formula & system & theory & remark & result \\
\hline
exchange reaction TaI$_5$(g) + SiCl$_4$(g) → TaClI$_4$(g) + SiCl$_3$I(g) & - & ωB97M-V//ωB97X-D3(BJ) & not checked against measurements & H(products) − H(reactants) at 298 K 1.1 kJ/mol; ΔG$_r$ at 1 bar and 100 °C -7.4 kJ/mol; ΔG$_r$ at 1 bar and 200 °C -10.0 kJ/mol; ΔG$_r$ at 1 bar and 300 °C -12.6 kJ/mol; ΔG$_r$ at 1 bar and 400 °C -15.2 kJ/mol \\
exchange reaction SnHCl$_3$(g) + SiH$_4$(g) → SnH$_2$Cl$_2$(g) + SiH$_3$Cl(g) & - & ωB97M-V//ωB97X-D3(BJ) & not checked against measurements & H(products) − H(reactants) at 298 K -9.8 kJ/mol; ΔG$_r$ at 1 bar and 100 °C -16.3 kJ/mol; ΔG$_r$ at 1 bar and 200 °C -18.2 kJ/mol; ΔG$_r$ at 1 bar and 300 °C -20.2 kJ/mol; ΔG$_r$ at 1 bar and 400 °C -22.2 kJ/mol \\
gas-phase reaction SiF2I2 + HI → SiFI3 + HF & - & r2SCAN-D4//ωB97X-D3(BJ) & - & H(products) − H(reactants) at 298 K 72.8 kJ/mol \\
gas-phase reaction Nb(OH)F4 + H2O → Nb(OH)2F3 + HF & - & PW6B95-D3(BJ)//ωB97X-D3(BJ) & the same calculation in ωB97M-V missed its lab check on transition metals' reaction enthalpies & H(products) − H(reactants) at 298 K 29.8 kJ/mol \\
the gas-phase abstraction Ta((CH3)3CN)(N(CH3)2)3 + CH3 → Ta((CH3)3CN)(CH3NCH2)(N(CH3)2)2 + CH4 & - & r2SCAN-D4//ωB97X-D3(BJ) & the same calculation in ωB97M-V missed its lab check on transition metals' reaction enthalpies & H(products) − H(reactants) at 298 K -63.8 kJ/mol \\
gas-phase conversion of ReCl$_5$ to Re(CH$_3$O)Cl$_4$ via protonolysis by CH$_3$OH with release of HCl & - & CCSD(T)//ωB97X-D3(BJ) & the same calculation in ωB97M-V missed its lab check on transition metals' reaction enthalpies; strong spin-orbit coupling is left out & H(products) − H(reactants) at 298 K -33.1 kJ/mol \\
exchange reaction W(CH$_3$)$_6$(g) + Si$_2$H$_6$(g) → WH(CH$_3$)$_5$(g) + CH$_3$SiH$_2$SiH$_3$(g) & - & PBE0-D3(BJ)//ωB97X-D3(BJ) & not checked against measurements & H(products) − H(reactants) at 298 K -48.2 kJ/mol \\
abstraction reaction Ta(CH$_3$O)$_5$ + O → Ta(CH$_3$O)$_4$(HCHO) + OH in the gas phase & - & r2SCAN-D4//ωB97X-D3(BJ) & the same calculation in ωB97M-V missed its lab check on transition metals' reaction enthalpies & H(products) − H(reactants) at 298 K -65.1 kJ/mol \\
gas-phase protolysis Ru(MeCp)2 + HI → Ru(MeCp)I + MeCpH & MeCpH: 1-methylcyclopentadiene & PBE0-D3(BJ)//ωB97X-D3(BJ) & the same calculation in ωB97M-V missed its lab check on transition metals' reaction enthalpies & H(products) − H(reactants) at 298 K 166.1 kJ/mol \\
the gas-phase reaction MoH2Cp2 + SiF(OSiH3)3 → MoH2CpF + Si(OSiH3)3(cyclo[CHCHCHCHCH]) & second reactant: a molecular model of a fluoride; surface modeled: silica & r2SCAN-D4//ωB97X-D3(BJ) & not checked against measurements & H(products) − H(reactants) at 298 K 239.6 kJ/mol \\
abstraction reaction Hf(CH$_3$O)$_4$ + F → Hf(CH$_3$O)$_3$(HCHO) + HF in the gas phase & - & PW6B95-D3(BJ)//ωB97X-D3(BJ) & the same calculation in ωB97M-V missed its lab check on transition metals' reaction enthalpies & H(products) − H(reactants) at 298 K -170.9 kJ/mol \\
gas-phase ligand exchange Hf(N(CH3)2)4 + Zn(C2H5)2 → Hf(N(CH3)2)3(C2H5) + Zn(N(CH3)2)(C2H5) & - & r2SCAN-D4//ωB97X-D3(BJ) & not checked against measurements & H(products) − H(reactants) at 298 K 68.7 kJ/mol \\
the gas-phase protolysis Ta(CH3)3Cl2 + CH3SH → Ta(CH3S)(CH3)3Cl + HCl & - & PW6B95-D3(BJ)//ωB97X-D3(BJ) & the same calculation in ωB97M-V missed its lab check on transition metals' reaction enthalpies & H(products) − H(reactants) at 298 K 60.7 kJ/mol \\
the gas-phase abstraction SiH(CH3)3 + Cl → SiH(CH2)(CH3)2 + HCl & - & CCSD(T)//ωB97X-D3(BJ) & - & H(products) − H(reactants) at 298 K -5.3 kJ/mol \\
the gas-phase abstraction Al(CH3CH(CH3)O)(CH3)2 + Cl → Al(CH3CH(CH3)O)(CH2)(CH3) + HCl & - & r2SCAN-D4//ωB97X-D3(BJ) & - & H(products) − H(reactants) at 298 K -30.7 kJ/mol \\
reaction of MoO$_2$Br$_2$ with Si$_2$Cl$_6$ to form MoO$_2$(SiCl$_3$)Br and SiBrCl$_3$ in the gas phase & - & CCSD(T)//ωB97X-D3(BJ) & not checked against measurements; a species has a lower, rearranged form & H(products) − H(reactants) at 298 K 37.3 kJ/mol \\